Simulation summary

We ran DFT-LDA on Ga2PAs (P3m1) (-0.8% uniaxial strain along [0001]) and found that its unit-cell parameter a is 3.882 Å, its c is 19.04 Å, its crystallographic density D_x is 4.918 g cm⁻³, its average nearest-neighbor distance ⟨d_NN⟩ is 2.364 Å, its d_min(Ga–first shell) is 2.334 Å and its maximum first-shell bond length around gallium is 2.423 Å.
When Cu1 Mn1 O12 Ti2 Y4 (P1̄) is calculated with GGA-PBE, the unit-cell parameter a is 5.334 Å, the cell length b is 5.765 Å, the c is 7.606 Å, the crystallographic density D_x is 5.414 g cm⁻³, the average nearest-neighbor distance ⟨d_NN⟩ is 2.020 Å and the d_min(Mn–first shell) is 1.907 Å.
When C1 Nb1 V1 (P3m1) (+1.5% biaxial strain in the (11-20) plane) is calculated with GGA-PBEsol, the unit-cell parameter a is 3.026 Å, the c is 4.789 Å, the crystallographic density D_x is 6.899 g cm⁻³, the average nearest-neighbor distance ⟨d_NN⟩ is 2.076 Å, the d_min(C–first shell) is 2.029 Å and the maximum first-shell bond length around carbon is 2.192 Å.
When Cd2 Mg1 Se4 Zn1 (I4̄) (+2.4% biaxial strain in the (001) plane) is calculated with GGA-PBE, the unit-cell parameter a is 6.176 Å, the c is 11.65 Å, the crystallographic density D_x is 4.710 g cm⁻³, the average nearest-neighbor distance ⟨d_NN⟩ is 2.567 Å, the d_min(Mg–first shell) is 2.604 Å and the maximum first-shell bond length around magnesium is 2.604 Å.
When Cu1 Ga1 In1 O4 (R3m) is calculated with GGA-PBE, the unit-cell parameter a is 3.428 Å, the c is 24.90 Å, the crystallographic density D_x is 6.136 g cm⁻³, the average nearest-neighbor distance ⟨d_NN⟩ is 1.998 Å, the d_min(Cu–first shell) is 1.992 Å and the maximum first-shell bond length around copper is 2.166 Å.
When ordered Hf₀.₆Zr₀.₄O₂ (I4/mmm) (+1.5% biaxial strain in the (001) plane) is calculated with r²SCAN, the unit-cell parameter a is 3.629 Å, the c is 25.16 Å, the crystallographic density D_x is 8.799 g cm⁻³, the average nearest-neighbor distance ⟨d_NN⟩ is 2.204 Å, the d_min(Hf–first shell) is 2.202 Å and the maximum first-shell bond length around hafnium is 2.204 Å.
When NaLaTa2O6 (P4/mmm) (-2% biaxial strain in the (110) plane) is calculated with GGA-PBEsol, the unit-cell parameter a is 4.005 Å, the c is 7.810 Å, the crystallographic density D_x is 8.221 g cm⁻³, the average nearest-neighbor distance ⟨d_NN⟩ is 2.130 Å, the d_min(Na–first shell) is 2.775 Å and the maximum first-shell bond length around sodium is 2.888 Å.
We ran GGA-PBEsol on Sc2PCl3 (P4/mmm) (+3% uniaxial strain along [110]) and found that its unit-cell parameter a is 5.203 Å, its c is 4.931 Å, its crystallographic density D_x is 2.830 g cm⁻³, its average nearest-neighbor distance ⟨d_NN⟩ is 2.511 Å, its d_min(Cl–first shell) is 2.466 Å and its maximum first-shell bond length around chlorine is 2.601 Å.
We ran GGA-PBE on ScGaZnO4 (R3m) (-4.5% uniaxial strain along [11-20]) and found that its unit-cell parameter a is 3.319 Å, its c is 26.18 Å, its crystallographic density D_x is 5.032 g cm⁻³, its average nearest-neighbor distance ⟨d_NN⟩ is 1.980 Å, its d_min(Zn–first shell) is 1.978 Å and its maximum first-shell bond length around zinc is 2.005 Å.
We ran GGA-PBEsol on ordered Ta₀.₅Nb₀.₅Co₃ (P6̄m2) (+1.2% biaxial strain in the (0001) plane) and found that its unit-cell parameter a is 5.170 Å, its c is 4.075 Å, its crystallographic density D_x is 11.04 g cm⁻³, its average nearest-neighbor distance ⟨d_NN⟩ is 2.477 Å, its d_min(Nb–first shell) is 2.573 Å and its maximum first-shell bond length around niobium is 2.586 Å.
We ran r²SCAN on Hf6 O1 (P3̄1c) and found that its unit-cell parameter a is 5.551 Å, its c is 10.19 Å, its crystallographic density D_x is 13.28 g cm⁻³, its average nearest-neighbor distance ⟨d_NN⟩ is 2.263 Å, its d_min(O–first shell) is 2.263 Å and its maximum first-shell bond length around oxygen is 2.263 Å.
When Li (Fm-3m) is calculated with GGA-PBE, the unit-cell parameter a is 4.327 Å, the crystallographic density D_x is 0.569 g cm⁻³ and the average nearest-neighbor distance ⟨d_NN⟩ is 3.059 Å. Measurements on Li (Fm-3m) find a = 4.388 Å (γ, cF4, cold worked below 72 K) and a density of 0.5445 g/cm³ (ccp, 78 K).